With r²SCAN+rVV10, we obtain for Rb2HfCl4Br2 [I4/mmm] a heat of formation of -2.3 eV atom⁻¹. With r2SCAN, we obtain for SrCaZr2O6 [Imm2] a heat of formation of -3.6 eV atom⁻¹. Calculations on NbVRe2 [Fm-3m] with rev-vdW-DF2 yield a heat of formation of -0.3 eV atom⁻¹. With r2SCAN, we obtain for LuLiSTe [R-3m] a heat of formation of -1.7 eV atom⁻¹. Calculations on Ba2AuCu [R3m] with r²SCAN+SOC (remark: doubtful: it includes the strain energy of another functional's geometry) yield a heat of formation of -0.4 eV atom⁻¹. Calculations on KNaS [Pnma] with r²SCAN+SOC yield a heat of formation of -1.0 eV atom⁻¹. Calculations on ScNb4Cu [P4/mmm] with vdW-DF2 (remark: doubtful: it includes the strain energy of another functional's geometry) yield a heat of formation of 0.2 eV atom⁻¹. With PBEsol, we obtain for CaMg2Se3 [P-3m1] a heat of formation of -1.5 eV atom⁻¹.